Q: What does DFT-LDA give for Sr3Bi2S6 (R-3m) (remark: doubtful: it includes the strain energy of another functional's geometry)?
A: The enthalpy of formation is -1.54 eV atom⁻¹.

Q: What does PET-MAD-S 1.6 (machine-learned potential) give for Y2P (P4/nmm)?
A: The enthalpy of formation is -1.09 eV atom⁻¹.

Task: estimate the r2SCAN meta-GGA result for TaNbRu4Co2 (Pmm2).
Answer: enthalpy of formation -0.12 eV atom⁻¹

Q: What does PET-OMat-S (machine-learned potential) give for Mg3Zn2Se2Te3 (Imm2)?
A: The enthalpy of formation is -0.79 eV atom⁻¹.

Task: estimate the HSE06 hybrid DFT result for TaPtCoZn (F-43m) (remark: not the ground state; doubtful: it includes the strain energy of another functional's geometry).
Answer: enthalpy of formation -0.61 eV atom⁻¹

Q: What does DFT (PBEsol) give for Zr4VGe3 (I4/mcm)?
A: The enthalpy of formation is -0.79 eV atom⁻¹.

Q: What does vdW-DF2 give for Rb2NbO3F (I4mm)?
A: The enthalpy of formation is -2.92 eV atom⁻¹.

Task: estimate the PET-OMat-S (machine-learned potential) result for SnWMoS6 (P3m1) (remark: doubtful: it includes the strain energy of another functional's geometry).
Answer: enthalpy of formation -0.40 eV atom⁻¹

Q: What does HSE06 hybrid DFT give for PtPd2Ni6 (C2/m) (remark: doubtful: it includes the strain energy of another functional's geometry)?
A: The enthalpy of formation is -0.20 eV atom⁻¹.

Task: estimate the r2SCAN meta-GGA result for Cs4CdZnSi2 (C2/m).
Answer: enthalpy of formation -0.08 eV atom⁻¹

Q: What does optB88-vdW give for SrGeTe2 (P4/mmm) (remark: doubtful: it includes the strain energy of another functional's geometry)?
A: The enthalpy of formation is -0.87 eV atom⁻¹.

Q: What does DFT (PBEsol) give for NdMg2La (Fm-3m) (remark: not the ground state)?
A: The enthalpy of formation is 0.02 eV atom⁻¹.